Simulation summary

anatase TiO2 with 1 In for Ti and 1 V for Ti in 16 formula units, lowest arrangement found, stress-free, space group P1, the ideal anatase cell's axes a ≤ b
functional: r2SCAN+rVV10
remark: not checked against measurements; includes local shifts around the defects
avg. Ti polar shift ∥ a: 0.006 Å
polar displacement parallel to b averaged over titanium sites: 0.005 Å
average c-axis polar displacement of titanium atoms: 0.020 Å